DFT results

When the point defect As_O in rhombohedral ZnInGaO4 (IGZO) (space group #160) (ordered model, (1 Ga + 3 Zn)-coordinated O site, neutral, 1 unpaired electron, averaged over directions) is calculated with r2SCAN + T-matrix and Boltzmann transport (remark: this method missed its lab check; leaves out scattering by the defect's spin or reorientation; the real, disordered material conducts heat much less well), the κ_ph (T = 300 K, n_def = 1 × 10¹⁷ cm⁻³) is 23.9 W/mK, the phonon heat conductivity for 1 × 10¹⁸ defects per cubic centimetre at 300 K is 23.6 W/mK, the phonon contribution to the thermal conductivity at 300 K with 1 × 10¹⁹ defects per cm³ is 21.0 W/mK and the lattice thermal conductivity at 300 K for a defect concentration of 1 × 10²⁰ cm⁻³ is 13.7 W/mK.